Simulation summary

Formula & Space group & Case & Theory & Remark & Result \\
\hline
Hf5Zn2Al & I4/mmm & - & r2SCAN meta-GGA & - & density ρ 11.48 g/cm³; mean nearest-neighbour distance 2.930 Å; length of lattice vector a 4.314 Å; c 16.32 Å; mean bond length between the Hf site and its 12 nearest neighbours 3.007 Å \\
cubic MnCo & Pm-3m & +1.5% axial strain in the [001] direction & GGA-PBEsol & - & mean density of states in a window of roughly ±0.2 eV centred on EF 0.906 states/eV per atom; mean Fermi velocity ⟨vF⟩ 3.181 10⁵ m/s; spin polarization P close to the Fermi level 81.27 %; maximum local spin moment 2.741 μB; MAE (positive for easy axis) 0.012 meV per atom; magnetocrystalline anisotropy constant K (K > 0 for an easy axis) 0.171 MJ/m³ \\
tetragonal Ca2MgPd4Al3 & P-4m2 & - & TPSS & - & mean density of states in a window of roughly ±0.2 eV centred on EF 0.453 states/eV per atom \\
tetragonal LaIr2Ga2 & I4/mmm & - & SCAN & doubtful: it includes the strain energy of another functional's geometry & ΔEf -0.8 eV per atom \\
Fe2Co & Cmcm & - & HSE06 hybrid DFT & - & net spin moment 2.5 μB per atom \\
InGa5Al2As8 & C2 & at 1.5 GPa & HSE06 hybrid DFT & - & CBM effective mass 0.09 m_e \\
orthorhombic Fe5Al3 & Cmmm & +1.5% axial strain in the [001] direction & GGA-PBEsol & - & refractive index at a wavelength of 589 nm 3.274; refractive index at a wavelength of 193 nm 1.840 \\
orthorhombic Fe9Mo3Co2 & Amm2 & - & r2SCAN meta-GGA & doubtful & length of lattice vector a 4.137 Å; unit-cell edge length b 4.137 Å; c 20.34 Å; density ρ 8.667 g/cm³; mean nearest-neighbour distance 2.510 Å; d_min(Mo–first shell) 2.518 Å \\